First-principles data

Within hybrid DFT (HSE06), trigonal Zn8AgSc3 [P3m1] is found to have an enthalpy of formation of -0.30 eV/atom.

Sc4HfRu [P4/mmm] was studied in MS-B86bl (remark: doubtful: it includes the strain energy of another functional's geometry), where its enthalpy of formation equals -0.20 eV/atom.